Calculations on Ag migration along the Σ5 (210)[001] symmetric tilt grain boundary in fcc Rh with PBEsol (remark: the same calculation in r2SCAN missed its lab check) yield a segregation energy referenced to the solute's lowest-energy site in bulk Rh (negative values favor segregation) of -0.79 eV.